First-principles data

r2SCAN meta-GGA predicts that a self-trapped electron polaron in As4Cu6Hg3S12 (space group R3, No. 146) (remark: no self-trapped carrier was found) has a trapping energy of 0.00 eV.
r2SCAN meta-GGA gives a (100)-oriented surface of Cr4CuSe8Zn (space group F-43m, No. 216) (Cu termination above 2 Se and, on the other side, 2 Se termination above Cr2Se2) a mean surface energy of 0.59 J/m² and a mean tensile surface stress averaged over directions of 0.6 N/m.
r2SCAN meta-GGA predicts that the (101) surface of FeGe2 (space group I4/mcm) (ending in Ge over Fe) has a surface energy of 1.04 J/m².
r2SCAN+U predicts that the (010) surface of NiV2Te2O10 (space group P-1) (ending in Te over O) has a surface energy of 0.68 J/m².
r2SCAN+U gives the (10-14) surface of CoCO3 (space group R-3c) (ending in O over CoCO, from the bulk band edges) an electron affinity of 3.65 eV.
r2SCAN+U predicts that v_{Ni}^× in Ni3O8 (space group R-3, No. 148) (μ_Ni at the Ni-rich limit) has a formation energy of 2.76 eV.
r2SCAN meta-GGA gives a (001)-oriented surface of SbSc2Se (space group Pnma, No. 62) (Sc termination above Sb) a surface energy of 1.34 J/m².
r2SCAN+rVV10 with HSE06 band edges predicts that Sb on Al's site in GaAl2Sb3 (space group Cc) (site 4a at 0.0 0.42 1.0, in the growth that favours it most) has a formation energy with Fermi level in mid gap of 1.72 eV.